{"compound": "AgMnZrS4", "space_group": "Imma", "method": "DFT-r2SCAN", "shear modulus [GPa]": 21.6, "Young's modulus [GPa]": 58.8, "Poisson ratio": 0.36, "density [g/cm³]": 4.31, "hydrostatic bulk modulus [GPa]": 68.5, "universal anisotropy index": 1.0}
{"compound": "Ac3Ni2MnO9", "space_group": "P-3m1", "method": "DFT-HSE06", "sizes of the largest moments within atomic spheres (Mn) [μB]": 2.80, "sizes of the largest moments within atomic spheres (Ni) [μB]": 1.46}
{"compound": "LiMn(CO3)2", "space_group": "P-1", "method": "r2SCAN+U", "distance to the next valence band of its spin [eV]": 0.49}
{"compound": "K4AgPu3O12", "space_group": "Im-3m", "method": "DFT-r2SCAN", "nearest neighbours (Pu–O) [Å]": 1.86, "nearest neighbours (Ag–O) [Å]": 2.41, "nearest neighbours (K–O) [Å]": 3.02}